DFT results

Compound; System; Functional; Remark; Result
(001)-oriented polar orthorhombic Hf0.5Zr0.5O2 (space group Pca2_1) between short-circuited (110)-oriented molybdenum electrodes; 8 cation planes thick, ordered alloy, bcc Mo strained to fit the film, abrupt single-domain model, polarization counted from cubic fluorite, with 1 O removed for each outermost cation at its top interface, at the bottom electrode; r2SCAN+rVV10; "this method missed its lab check; includes any change in the interface's bonding"; "ΔΦ_B for electrons (P away from electrode − P toward electrode) -0.11 eV; ferroelectric modulation of the electron barrier height after scaling to a thick film (polarisation away from minus towards the electrode) -0.12 eV; effective screening length λ_eff -0.010 Å"
Rh(111)/wz-Al0.67Sc0.33N(0001)/Rh(111) heterostructure under short-circuit conditions; sharp-interface monodomain model, 8 cation planes, ordered supercell with zigzag minority-cation chains, Rh (fcc, Fm-3m) strained to the film's in-plane cell; LDA on r2SCAN+rVV10 geometries; "the same calculation in r2SCAN+rVV10 missed its lab check; includes any change in the interface's bonding"; ΔΦ_B for electrons (P away from electrode − P toward electrode) -0.07 eV
capacitor at V = 0 (film: wurtzite Al0.75Y0.25N (0001), both electrodes: NbN (111) with Nb termination); 8 cation layers thick, ordered alloy with minority cations in zigzag chains, rock-salt NbN strained to match the film, abrupt interfaces, single domain; r2SCAN+rVV10; "this method missed its lab check; the electrode is strained by up to 7.4%; an electrode reconstructed; includes any change in the interface's bonding"; "ΔΦ_B for electrons (P away from electrode − P toward electrode) -0.30 eV; ferroelectric modulation of the electron barrier height after scaling to a thick film (polarisation away from minus towards the electrode) -0.30 eV; effective screening length λ_eff -0.012 Å"
a shorted capacitor of tetragonal (P4mm) BaTiO3 (001) between Ru-ended RuAl(001) electrodes; 16 cation planes thick, ending in TiO2 below and BaO above, CsCl-type RuAl strained to fit the film, abrupt single-domain model, at the bottom electrode; LDA on r2SCAN+rVV10 geometries; "the same calculation in r2SCAN+rVV10 missed its lab check; the electrode is strained by up to 5.9%; carriers spilled into the film in r2SCAN+rVV10, so barriers and fields reflect a pinned band edge, not the interface; includes any change in the interface's bonding"; ΔΦ_B for electrons (P away from electrode − P toward electrode) 0.52 eV